Calculated properties

When the reaction Ru(tmm)(CO)3 → Ru(tmm)(CO)2* + CO* (Ru(tmm)(CO)3 = tricarbonyl(trimethylenemethane)ruthenium) at a full inhibitor layer of butanal (bound by butanal → C4H7O* + ½ H2; 3.8 per nm²), less one molecule per cell, on bare Ru(0001) (1.57 nm² cell) is calculated with optB88-vdW//r²SCAN+rVV10 (remark: not checked against measurements; the inhibitors move aside, over an unknown barrier; the top may be a constrained point on the way into the layer), the ETS relative to the separated reactants is -0.03 eV and the ETS(inhibited) − ETS(uninhibited), each at its best site is 3.12 eV.
We ran one-shot HSE06 on r²SCAN+rVV10 orbitals and geometries on a free-standing (111) slab of polar orthorhombic (Pca21) Hf₀.₅Zr₀.₅O₂ with 5 cation layers (polar axis c, Hf and Zr in alternate planes, with 2 H2O taken up on each face per 45 Å² cell) (remark: this method missed its lab check; sensitive to the arrangement of H; the k-mesh can miss a band edge) and found that its bulk-referenced IP on the positive side of the polarization is 7.24 eV and its ionisation potential from the bulk valence band maximum at the negatively polarised face is 8.67 eV.
When a shorted capacitor of wurtzite GaN (0001) between N-ended MoN(0001) electrodes (8 cation planes thick, NiAs-type MoN strained to fit the film, abrupt single-domain model) is calculated with RPBE on r²SCAN+rVV10 geometries (remark: the same calculation in r2SCAN+rVV10 missed its lab check; an electrode reconstructed; carriers spilled into the film in r2SCAN+rVV10, so barriers and fields reflect a pinned band edge, not the interface; includes any change in the interface's bonding), the change in electron Schottky barrier height on polarization reversal (P away from minus toward the electrode) is -2.21 eV.
We ran r²SCAN on an O atom (bonded to 2 Ga and 1 Zn; 3.08 Å from the defect) at an O vacancy (charge +2; the missing O was bonded to 2 Ga and 1 Zn; nearest metals Zn at 2.2 Å, Ga at 2.3 Å, Ga at 2.3 Å, Ga at 3.0 Å and Ga at 3.2 Å) in amorphous In-Ga-Zn oxide (In:Ga:Zn = 1:2:1) (remark: such values missed their lab check; a learned potential made the glass) and found that its ¹⁷O C_Q is -5.54 MHz and its EFG tensor asymmetry is 0.74.
We ran r²SCAN on a B substitutional on Si adjacent to an O-on-N antisite in Si₂N₂O (disilicon dinitride oxide) in Cmc2₁, No. 36 (charge 0) (remark: such values missed their lab check) and found that its initial-state O 1s core-level shift ΔEB with respect to the perfect crystal for the atom at 1.2 Å from the defect centre is 0.36 eV, its initial-state O 1s core-level shift ΔEB with respect to the perfect crystal for the atom at 1.9 Å from the defect centre is 0.12 eV, its initial-state N 1s BE shift vs. pristine bulk (one atom at 2.0 Å from the defect center, lower-valued of 2 distinct environments there) is -0.09 eV, its initial-state N 1s core-level binding energy shift relative to the pristine crystal for an atom 2.0 Å from the defect center (higher value of 2 inequivalent site types at that distance) is 0.16 eV, its initial-state N 1s BE shift vs. pristine bulk (one atom at 2.9 Å from the defect center, lower-valued of 2 distinct environments there) is 0.03 eV and its initial-state N 1s core-level binding energy shift relative to the pristine crystal for an atom 2.9 Å from the defect center (higher value of 2 inequivalent site types at that distance) is 0.10 eV.
We ran PBEsol ΔSCF on r²SCAN geometries on interstitial B in zinc-blende SiGe in F-43m (an ordered alloy, charge -1, atom: B with 3 Si at 2.01 to 2.06 Å and 1 Ge at 2.06 Å, part of the defect) (remark: such values missed their lab check, which had only other elements; one k-point can split like atoms by about 0.3 eV) and found that its B 1s core-level shift with respect to B_Ge in the -1 charge state is -0.55 eV.
We ran rev-vdW-DF2//r²SCAN+rVV10 on the reaction HfBr* + F* + SiBr4(g) → HfBr2* + SiFBr3(g) at a top Hf atom (originally bonded to 6 F) on HfF₄ (100) (1.52 nm² cell) (remark: not checked against measurements; a state may be metastable) and found that its ligand-uptake reaction energy is -0.01 eV.
When a (001)-oriented anatase TiO₂/GeO₂ superlattice (3 and 1 cation planes in turn, stress-free) is calculated with r²SCAN+rVV10 (remark: not checked against measurements), the energy relative to 0.75 anatase TiO2 + 0.25 rutile GeO2 is 109.9 meV per formula unit.
When gaseous InMe(CH2tBu) (name: methyl(neopentyl)indium) is calculated with ωB97M-V//ωB97X-D3(BJ) (remark: not checked against measurements), the adiabatic ionization potential is 5.52 eV.
We ran r²SCAN on one N atom replacing one O atom in amorphous Ga-Zn oxide (Ga:Zn atomic ratio 2:1) (at an O site originally bonded to Ga at 1.84 Å, Ga at 1.86 Å, Ga at 1.87 Å) (remark: a learned potential made the glass; not checked against measurements, and a related check on crystals missed; one site in one model) and found that its reaction energy ΔE for V_O (charge 0) + ½N₂ → filled site (charge -1) with EF at the conduction band minimum (negative if favourable) is -1.26 eV and its reaction energy ΔE for V_O (charge +2) + ½N₂ → filled site (charge -1) with EF at the conduction band minimum (negative if favourable) is -2.58 eV.
We ran PBEsol (partly with r²SCAN force constants) + T-matrix and Boltzmann transport on Ta on Al's site in α-Al2O3 in R-3c (charge +2, no free-carrier scattering, 1e20 defects/cm³) (remark: the same calculation in r2SCAN missed its lab check on dopants that give free carriers) and found that its mean phonon-defect scattering rate at 2 THz (mass perturbation only) is 4.8 ns⁻¹, its mean phonon-defect scattering rate at 3 THz (mass perturbation only) is 83 ns⁻¹, its mean phonon-defect scattering rate at 4 THz (mass perturbation only) is 510 ns⁻¹, its mean phonon-defect scattering rate at 6 THz (mass perturbation only) is 77 ns⁻¹, its mean phonon-defect scattering rate at 8 THz (mass perturbation only) is 67 ns⁻¹ and its mean phonon-defect scattering rate at 12 THz (mass perturbation only) is 39 ns⁻¹.
When a Sb substitutional on As in zinc-blende aluminum arsenide (in the growth that favours it most, with chemical potentials relative to the elements of 0 eV for Sb and -0.71 eV for As) is calculated with r²SCAN with HSE06 band edges (remark: not checked against measurements), the formation energy at the VBM for charge state 0 is 0.28 eV and the formation energy with the Fermi level at midgap is 0.28 eV.
We ran HSE06-D3(BJ)//r²SCAN+rVV10 on the etch step (*O)3SiH + HF(g) + H2O(g) → (*O)2SiHF + *OH + H2O(g) (HF breaking the Si-O back bond, with H2O as the proton's relay) on SiO₂(101) surface in the α-cristobalite phase with a silanol number of 4.9 OH/nm² (single silanols) (1.63 nm² cell) (remark: not checked against measurements; a better way to the gas may need less) and found that its E_des of the gaseous product is 0.49 eV.
We ran B2GP-PLYP-D3(BJ)//ωB97X-D3(BJ) on the reaction AsH(NH₂)(g) → As(NH₂)(g) + H(g) (remark: not checked against measurements; a ground state's spin is unsure) and found that its dissociation energy at 0 K is 2.81 eV.
When Cl substitutional for Si at the C11b WSi₂ (211) twin boundary (one solute atom per 0.85 nm²) is calculated with r²SCAN (remark: not checked against measurements), the solute-induced change in the work of separation per solute atom in the Rice-Wang model, lowest-energy site on either fracture surface (negative = embrittling) is -3.64 eV, the ΔW_sep (solute at its lowest-energy fracture-surface site) is -0.68 J/m² and the surface binding energy of the solute with respect to a substitutional site in bulk WSi₂, most stable site on either fracture surface, negative for binding is -5.58 eV.
When the reaction HI(g) → I(surface) + 1/2 H2(g) on initially clean Cu(100) after adsorption of 7.9 I atoms per nm² (1.01 nm² cell) is calculated with rev-vdW-DF2//r²SCAN+rVV10 (remark: r2SCAN+rVV10 missed its lab check; a rebuilt layer, which a real surface needn't reach), the cumulative average reaction energy up to this coverage, starting from zero is -1.43 eV.